Simulation summary

Q: What does RPBE//r2SCAN+rVV10 give for the etch step *ReBr2 + *Br → ReBr3(g) (the Re is an adatom, and takes Br from the terrace) on Re(0001) with 3.8 Br per nm² on its terrace (1.05 nm² cell) (remark: not checked against measurements; other bonds change too; the open-shell product is less sure)?
A: The overall activation barrier including product desorption (maximum energy increase from any state to a subsequent one) is 4.26 eV.

Q: What does r2SCAN molecular dynamics give for the recoil ejection of F from the surface of α-quartz SiO2(0001) with 9.7 geminal silanols per nm², then modified (added HF: 0.7 per nm²) (kick along the outward normal to the F atom, which has 1 F-Si bond to the surface and lies 2.44 Å below the highest atom, 1.44 nm² cell at 0 K) (remark: not checked against measurements)?
A: The outward kinetic energy of escaped fluorine (estimated, 10.22 eV recoil) is 0.21 eV.

Q: What does CCSD(T)//ωB97X-D3(BJ) give for the reaction of AlH(CH<sub>3</sub>)<sub>2</sub> with HI to form AlH(CH<sub>3</sub>)I and CH<sub>4</sub> in the gas phase?
A: The reaction enthalpy ΔH<sub>r</sub> (298 K) is -158.5 kJ mol⁻¹.

Q: What does ωB97M-V//r2SCAN+rVV10 give for the etch step (*Si)GeHF2 → *SiH + GeF2(g) (GeF2 leaving) on H-terminated Si(111) with one H per top-layer Si atom (1.15 nm² cell) (remark: r2SCAN+rVV10 missed its lab check on desorption)?
A: The net reaction energy after product desorption is 0.56 eV and the energy change on desorption of the gaseous product is 0.26 eV.

Q: What does ωB97M-V//ωB97X-D3(BJ) give for gaseous YF (name: yttrium monofluoride) (remark: not checked against measurements)?
A: The first vertical ionization energy is 6.68 eV and the vertical EA is 0.08 eV.

Task: estimate the LAK on r2SCAN geometries result for an O atom (bonded to 4 Zn at 1.93 to 2.01 Å) in a-InZnO (In:Zn = 1:3) (defect-free, quenched sample 2) (remark: such values missed their lab check; a learned potential made the glass).
Answer: nuclear quadrupole coupling constant C_Q of ¹⁷O 2.03 MHz

Q: What does LDA on r2SCAN+rVV10 geometries give for an unsupported w-ZnO(10-10) film (P6_3mc, 6 cation layers) (2×1 cell, with 1 × (O replaced by 2 F) on each face per 34 Å² cell) (remark: not checked against measurements)?
A: The E<sub>surf</sub> (mean of both faces, relative to the crystal and free HF and H2O at 0 K) is 0.4 J/m², the energy relative to the bulk wurtzite (P63mc) phase and free HF and H2O at 0 K is 77.9 meV per cation, the ΔE<sub>rxn</sub> per O exchanged for 2 F (clean-slab reference, HF consumed, H<sub>2</sub>O formed, negative if favored) is -1.443 eV and the magnitude of the vacuum potential step across the slab is 0.01 eV.

Task: estimate the ωB97M-V//r2SCAN+rVV10 result for the reaction Al(acnac)3* + 3 H* (on O) → Al vacancy holding 3 H + Al(acnac)3(g) (acnac = 4-iminopent-2-en-2-olate) at a top Al atom (originally bonded to 3 O) on pristine α-Al<sub>2</sub>O<sub>3</sub>(0001) (1.37 nm² cell) (remark: not checked against measurements; a state may be metastable; crowded by its periodic images).
Answer: E<sub>des</sub> of the etch product 5.20 eV

Task: estimate the LDA on r2SCAN+rVV10 geometries result for Al in place of Hf at the head-to-tail 90° domain wall on (011) in polar orthorhombic (Pca21) HfO2 (a twin that exchanges b and c, by the operation (a,c,b), charge -1, defect at (0.5, 0.5, 0) of the non-polar parent's cell, one defect per 74 Å² of wall, wall moving with oxygen staying in its cation tetrahedron) (remark: not checked against measurements; the periodic cell distorts the wall's potential step; the wall slides freely from some places; only estimated from the clean wall's barrier; uncorrected for its images' field, which can attract the wall).
Answer: largest overall uphill energy for the domain wall to get past the defect, easier of the two directions 0.293 eV and highest overall energy barrier for domain-wall motion past the defect in the harder direction 0.316 eV

Task: estimate the DFT-LDA result for perovskite BaZrO3 ((110) film at +2% biaxial strain, space group Ibam, pseudocubic axes a ≤ b, single domain at 0 K and fixed strain) (remark: not checked against measurements).
Answer: through-thickness large-signal dielectric constant κ for a ±1 MV/cm field swing 45.8, electric-field-induced polarisation normal to the film plane at 1 MV/cm 3.97 μC/cm² and energy density ∫E dP on charging to 1 MV/cm along the surface normal 1.99 J/cm³

Task: estimate the rev-vdW-DF2 result for the reaction acac* → CH3C(CH)O* + CH3CO* on Si-terminated CoSi2(111) (acac: acetylacetonate) (remark: not checked against measurements).
Answer: reaction energy with each species adsorbed separately -0.50 eV

Task: estimate the TASK result for B2 ScRu [No. 221] (remark: not checked against measurements).
Answer: ρ₀λ product (constant mean free path approximation) 6.56 ×10⁻¹⁶ Ω m²